DFT results

Formula; Space group; System; Functional; Result
MnFeCo2; #123; -; PBE; lowest optical phonon at the zone centre (negative if imaginary) 198.0 cm⁻¹
Ga2TeSe; -; atomically thin sheet, uniaxial strain εxx = -1%, x ∥ shortest lattice vector; HSE06@PBE; calculated band gap 1.79 eV